Calculated properties

Calculations on Sc₄CoAl₃ (space group P4/mmm) with r²SCAN yield an energy of formation of -0.46 eV per atom.